Simulation summary

compound & space group & functional & remark & mixing enthalpy with respect to P6/mmm NbB$_{2}$ and P6/mmm WB$_{2}$ [meV/atom] \\
\hline
NbW2B6 & R-3m & RPA@r2SCAN & doubtful: the cell and its end members may not have kept one structure & -15.08 \\